Relaxed structures from a DFT study of Sc on Hf's site next to a vacancy of O in HfZrO4 (Pc)

They can include metastable forms and reference structures, such as a clean host or a free molecule. Learned potentials proposed many of the starting structures, and made any amorphous part.

A periodic cell (Hf23O95ScZr24, charge -3), relaxed in HSE06:
143
Lattice="-5.2731 -10.1022 5.0861 -5.25 5.0511 -10.1482 5.2808 -5.0511 -10.1641" pbc="T T T"
Zr -0.316 -1.087 -17.609
O -1.393 -4.861 -16.489
O -0.707 -2.166 -15.871
Hf -2.443 -1.119 -15.316
Hf -2.441 -6.231 -15.218
Hf 0.199 -3.868 -15.212
O -3.789 -5.201 -13.967
O -1.166 -4.878 -13.959
O -1.237 0.188 -14.017
O -3.857 -0.177 -13.945
O -4.508 -7.88 -13.475
O -1.89 -7.239 -13.436
O -4.555 -2.86 -13.412
O 0.717 -2.876 -13.407
O -1.904 -2.189 -13.387
Zr -2.793 -8.93 -12.672
Zr -0.14 -6.235 -12.68
Zr 2.485 -3.851 -12.691
Zr -2.769 -3.846 -12.68
Zr -0.17 -1.151 -12.741
Zr -2.782 1.17 -12.713
Zr -5.431 -6.288 -12.64
O -3.944 -10.324 -11.42
O -1.36 -9.894 -11.413
O -4.038 -5.208 -11.411
O 1.228 -5.216 -11.422
O -1.408 -4.871 -11.412
O 3.867 -4.869 -11.435
O -4.04 -0.158 -11.39
O -1.4 0.195 -11.438
O -3.328 -7.866 -10.929
O -0.696 -7.233 -10.868
O 1.937 -2.862 -10.873
O -3.348 -2.843 -10.86
O -5.969 -2.193 -10.868
O -0.702 -2.184 -10.861
O -5.964 -7.173 -10.827
O -3.33 2.197 -10.85
Hf -2.465 -11.247 -10.166
Sc -5.049 -8.934 -10.173
Hf 0.189 -8.928 -10.158
Hf -2.455 -6.234 -10.158
Hf 2.824 -6.233 -10.162
Hf -2.439 -1.163 -10.155
Hf -5.084 -3.884 -10.149
Hf 0.208 -3.855 -10.122
Hf -5.083 1.241 -10.079
O -3.825 -10.303 -8.862
O -1.195 -9.925 -8.89
O 1.426 -5.302 -8.888
O -3.822 -5.233 -8.882
O -6.455 -4.867 -8.868
O -1.193 -4.864 -8.877
O 4.059 -4.842 -8.899
O -3.807 -0.192 -8.867
O -6.431 0.108 -8.884
O -1.181 0.178 -8.904
O 3.388 -7.403 -8.551
O -1.925 -12.281 -8.336
O 0.696 -7.939 -8.345
O -7.207 -7.203 -8.282
O -1.918 -7.234 -8.344
O -4.559 -2.882 -8.334
O 0.708 -2.876 -8.339
O -7.188 -2.2 -8.34
O -1.932 -2.18 -8.342
O -4.55 2.167 -8.303
O -4.543 -7.921 -8.231
Zr -0.161 -11.293 -7.61
Zr -2.809 -8.929 -7.604
Zr 2.48 -8.913 -7.619
Zr -5.415 -6.257 -7.594
Zr -0.143 -6.236 -7.619
Zr -8.049 -3.877 -7.609
Zr -2.78 -3.873 -7.613
Zr -5.405 -1.194 -7.601
Zr -0.133 -1.2 -7.636
Zr -2.817 1.219 -7.605
Zr 2.589 -4.022 -7.506
O -1.405 0.188 -6.35
O -4.054 -10.289 -6.331
O 1.215 -10.305 -6.341
O -1.41 -9.926 -6.325
O -9.309 -5.237 -6.349
O -4.04 -5.235 -6.329
O 1.177 -5.203 -6.304
O -6.681 -4.857 -6.316
O -1.422 -4.868 -6.335
O -4.045 -0.187 -6.325
O -0.71 -12.307 -5.819
O -3.325 -7.924 -5.751
O 1.9 -7.918 -5.836
O -5.964 -7.228 -5.755
O -0.712 -7.241 -5.791
O -3.347 -2.852 -5.806
O -8.609 -2.848 -5.822
O -5.977 -2.193 -5.795
O -0.708 -2.181 -5.81
O -3.335 2.166 -5.751
O 1.958 -2.907 -5.708
Hf 0.198 -13.989 -5.071
Hf -5.078 -8.93 -5.075
Hf 0.191 -8.931 -5.069
Hf -2.443 -6.233 -5.066
Hf -5.087 -3.876 -5.067
Hf 0.17 -3.856 -5.06
Hf -2.452 -1.16 -5.092
Hf -2.427 -11.308 -5.032
Hf -7.725 -6.218 -5.049
O -3.821 -10.276 -3.807
O -1.186 -9.921 -3.79
O -9.063 -5.162 -3.844
O -3.821 -5.226 -3.803
O -6.435 -4.879 -3.793
O -1.206 -4.865 -3.802
O -3.824 -0.179 -3.803
O -1.204 0.189 -3.824
O -1.898 -12.291 -3.263
O -4.562 -7.926 -3.253
O -1.929 -7.221 -3.253
O -4.557 -2.865 -3.276
O 0.696 -2.859 -3.26
O -1.93 -2.181 -3.303
O -7.192 -7.215 -3.243
Zr -0.162 -1.171 -2.554
Zr -2.778 -8.922 -2.534
Zr -5.414 -6.237 -2.523
Zr -0.142 -6.214 -2.524
Zr -2.784 -3.86 -2.532
O -4.043 -10.3 -1.268
O -4.039 -5.237 -1.257
O -1.43 -4.866 -1.256
O -1.427 -9.885 -1.248
O -3.381 -2.84 -0.768
O -0.722 -2.195 -0.795
O -3.361 -7.909 -0.726
O -5.992 -7.237 -0.719
Hf -2.436 -11.302 0.015
Hf -5.093 -8.929 -0.012
Hf -2.447 -6.231 0.005
O -3.847 -10.271 1.258
O -3.83 -5.227 1.265
O -4.574 -7.917 1.794
